- ZrO2 (Pca21), Cd substituting for Zr, 25% Cd: r2SCAN+rVV10 calculated widest gap in the density of states around E<sub>F</sub> 3.295 eV, calculated HOMO-LUMO gap 0.000 eV [measured: ZrO2 (phase not stated): band gap = 5.8 eV (gate oxide)]
- trigonal ordered InSe<sub>0.5</sub>S<sub>0.5</sub> (P3m1), neutral S<sub>i</sub>, 36-atom cell: GW (G₀W₀@r2SCAN) calculated widest gap in the density of states around E<sub>F</sub> 1.469 eV, calculated HOMO-LUMO gap 1.469 eV
- NaRhSe2 (R-3m): r2SCAN50 calculated widest gap in the density of states around E<sub>F</sub> 3.732 eV, calculated HOMO-LUMO gap 3.732 eV
- tetragonal LiN<sub>2</sub>V (I-42d), neutral Va<sub>Li</sub>, 40-atom cell: PBEsol calculated widest gap in the density of states around E<sub>F</sub> 1.382 eV, calculated HOMO-LUMO gap 0.000 eV